Task: estimate the MS1 result for RuCeSbO in P4/nmm.
Answer: DOS near EF (about ±0.2 eV) 0.784 states/eV per atom, electron spin polarization in an energy window around EF 60.08 % and max. atomic spin moment ms 0.797 μB

Task: estimate the HSE12s result for V5Nb in Cmmm (remark: doubtful: it relaxed to a cell whose proportions differ from the given one's by over 8%).
Answer: computed energy band gap 0.00 eV